According to r²SCAN+rVV10, a surface Ru atom (bonded to H and 9 Ru, and to As of the adsorbate; 0.1 Å above the adsorbate-free surface's top heavy atom; one of 3 alike) beside reacted AsH3 (split into As (on Ru) and 3 × H (on Ru)) on clean Ru(0001) surface (θ = 0.99 nm⁻²) (remark: other products may be lower) has a Ru–H bond length of 1.83 Å, a length of the shortest ruthenium–ruthenium bond of 2.61 Å, a longest Ru-Ru bond distance of 2.81 Å and a Ru–As(ads) bond length of 2.42 Å.